Calculated properties

LAK predicts that Ga<sub>7</sub>Pd<sub>3</sub> (Im-3m, #229) (crystal structure from r2SCAN) has a ρλ at constant λ of 17.7 ×10⁻¹⁶ Ω m².
r2SCAN meta-GGA predicts that AsMgPt<sub>5</sub> (P4/mmm, #123) (crystal structure from r2SCAN) has a ρλ along the a axis at constant λ of 16.1 ×10⁻¹⁶ Ω m², a ρ₀λ product along c (constant mean free path approximation) of 17.2 ×10⁻¹⁶ Ω m² and a ρλ (constant λ, from direction-averaged σ) of 16.4 ×10⁻¹⁶ Ω m².